WC (space group P-6m2), WC-type structure, under a constant hydrostatic pressure of 8 GPa, in tension along [0001], other stresses relaxed, stress and strain counted from the hydrostatic state by DFT-PBEsol (remark: not checked against measurements; in r2SCAN an instability sets in before the peak) → theoretical tensile strength, taken at the first true-stress peak 116.7 GPa, engineering strain corresponding to the ideal tensile strength 30 %
wolfram (space group #229), ordered substitutional alloy with As occupying 1/16 of the W sites, charge-neutral W15As cell with Pm-3m symmetry, uniaxial tensile loading along [100], all other stress components relaxed to zero by RPBE (remark: not checked against measurements; earlier instabilities weren't tested) → theoretical tensile strength, taken at the first true-stress peak 21.7 GPa, engineering strain corresponding to the ideal tensile strength 13.6 %, relative change in ideal tensile strength (ITS) compared with the undoped material -20.9 %
chromium disilicide (space group #180), C40-type structure, tensile axis [10-10], uniaxial stress state by DFT-PBEsol (remark: the same calculation in r2SCAN missed its lab check) → theoretical tensile strength, taken at the first true-stress peak 25.6 GPa
germanium (space group #227), ordered substitutional alloy with Sn occupying 1/16 of the Ge sites, cell formula Ge15Sn, SG R3m, charge 0, tensile axis [111], other σij = 0 by HSE06 on r²SCAN geometries (remark: not checked against measurements; a rough estimate, from a coarse k-mesh; earlier instabilities weren't tested) → ideal tensile strength (ITS) estimate at the critical strain from r2SCAN 13.9 GPa